With perturbation theory (r2SCAN), we obtain for TlGaTe2 in I4/mcm a high-frequency dielectric constant ε∞ used in the AMSET calculation of 11.1.
With perturbation theory (r2SCAN), we obtain for rhombohedral Bi2Te2S in R-3m (temperature: 600, bands: hse06, carriers: electrons, doping: 19) a high-frequency dielectric constant ε∞ used in the AMSET calculation of 17.7.
Calculations on Bi2SnTe4 in R-3m with perturbation theory (r2SCAN) yield a high-frequency dielectric constant ε∞ used in the AMSET calculation of 29.1.
With perturbation theory (r2SCAN), we obtain for orthorhombic KLuZnTe3 (potassium lutetium zinc telluride) in Cmcm a high-frequency dielectric constant ε∞ used in the AMSET calculation of 6.4.